Calculated properties

HSE06-D3(BJ)//r2SCAN+rVV10 run on gaseous InH3 (remark: only r2SCAN+rVV10 has a lab check's verdict) finished: E(dimer) − 2E(monomer), per dimer = -1.11 eV
HSE06-D3(BJ)//r2SCAN+rVV10 run on gaseous AlF(OCH3)2 (remark: only r2SCAN+rVV10 has a lab check's verdict) finished: E(dimer) − 2E(monomer), per dimer = -2.96 eV
rev-vdW-DF2//r2SCAN+rVV10 run on gaseous GaF2(C2H5) (remark: only r2SCAN+rVV10 has a lab check's verdict) finished: E(dimer) − 2E(monomer), per dimer = -1.57 eV